{"formula": "wurtzite gallium mononitride", "case": "gallium–nitrogen divacancy, charge +3, spin 3/2, about Cs symmetry, nucleus: Ga with 4 N at 1.93 to 1.95 Å, 1.93 Å from the atom with the most spin, mean of 2 alike", "xc": "r²SCAN on HSE06 geometries", "remark": "a state with opposed spins is lower; the ground state is unsure", "quadrupole coupling eQVzz/h of ⁶⁹Ga [MHz]": -9.16, "net spin on the atom (in its Voronoi cell) [electrons]": -0.006}